{"compound": "ThAu2", "space_group": "P6/mmm", "system": "at 1.5 GPa", "method": "DFT (r2SCAN)", "density of states within about 0.2 eV of the Fermi energy [states/eV per atom]": 0.556, "Fermi-surface average of v_F [10⁵ m/s]": 5.233}
{"compound": "orthorhombic WHfB2", "space_group": "Amm2", "method": "DFT (LDA)", "density of states within about 0.2 eV of the Fermi energy [states/eV per atom]": 0.170, "Fermi-surface average of v_F [10⁵ m/s]": 4.952}
{"compound": "orthorhombic MoW3C4", "space_group": "Amm2", "system": "[100] axis strained uniaxially by +1.5%", "method": "PW91", "density of states within about 0.2 eV of the Fermi energy [states/eV per atom]": 0.173}
{"compound": "PdRuSi", "space_group": "P-62m", "method": "r²SCAN+rVV10", "density of states within about 0.2 eV of the Fermi energy [states/eV per atom]": 0.590, "DOS spin polarization near E_F [%]": -3.90, "largest single-site spin moment (m_max) [Bohr magnetons]": 0.528}
{"compound": "rhombohedral Fe2OSe", "space_group": "R-3m", "method": "DFT (PBEsol)", "remark": "not the ground state", "density of states within about 0.2 eV of the Fermi energy [states/eV per atom]": 0.878, "Fermi-surface average of v_F [10⁵ m/s]": 2.336, "DOS spin polarization near E_F [%]": -43.39, "largest single-site spin moment (m_max) [Bohr magnetons]": 2.904}
{"compound": "hexagonal TaS", "space_group": "P-6m2", "method": "DFT (r2SCAN)", "density of states within about 0.2 eV of the Fermi energy [states/eV per atom]": 0.576, "Fermi-surface average of v_F [10⁵ m/s]": 6.647}
{"compound": "Zr2TiSe6", "space_group": "P-3m1", "method": "DFT (PBEsol)", "density of states within about 0.2 eV of the Fermi energy [states/eV per atom]": 0.483}
{"compound": "tetragonal Co6NbTa", "space_group": "P4/mmm", "system": "[001] axis strained uniaxially by +3%", "method": "DFT (PBE)", "density of states within about 0.2 eV of the Fermi energy [states/eV per atom]": 0.980}